Computed values

According to PBEsol, the band of the symmetric Mo-O stretch of O bonded to Mo and Si (mixed with the Si-O stretch of O bonded to Mo and Si; one mode per cell) at the reacting site after the step O-H* + O-MoO2Cl* → (O)2MoO2* + HCl (earlier: MoO2Cl2 binds at O-H and loses Cl as HCl) on Si(100)-2×1 saturated with one OH and one H per dimer (OH groups aligned on one side of the row) (A_cell = 1.2 nm²) (remark: the product may have lower forms) has a harmonic frequency ω of 596 1/cm. At the rev-vdW-DF2 level, the band of the skeletal bend at N bonded to two C and Mo (mixed with the Mo-N stretch of N bonded to two C and Mo; one mode per cell) at the reacting site after the step O-H* + Mo(NtBu)2(NMe2)2 → O-Mo(NtBu)2(NMe2)* + HNMe2 on hydroxylated (101) face of α-cristobalite SiO₂ with 4.9 OH nm⁻² present as single silanols (A_cell = 1.6 nm²) (remark: such values missed their lab check in r2SCAN+rVV10; the product may have lower forms) shows a harmonic frequency ω of 326 1/cm. According to rev-vdW-DF2, the band of the bend of OH bonded to two Hf (the 2nd highest in wavenumber of 4 such; one mode per cell) at the reacting site after the step O-H* + SiCl4 → O-SiCl3* + HCl on OH-covered monoclinic HfO₂(1̄11) (2.3 terminal OH nm⁻², 2.3 bridging OH nm⁻²) (A_cell = 1.3 nm²) (remark: such values missed their lab check in r2SCAN+rVV10; the product may have lower forms) has a harmonic frequency ω of 986 1/cm. At the rev-vdW-DF2 level, the band of the rock of NH2 bonded to two Si (one mode per cell) at the reacting site after the step N-MoF5* + NH3 → N-MoF4(NH2)* + HF (earlier: MoF6 binds at N-H and loses F as HF; one surface proton had also moved) on β-Si₃N₄(0001) with surface densities of 6.0 nm⁻² for NH₂ and 6.0 nm⁻² for NH (A_cell = 1.5 nm²) (remark: such values missed their lab check in r2SCAN+rVV10; the product may have lower forms; less sure, as it couples to atoms that were held) shows a harmonic frequency ω of 751 1/cm.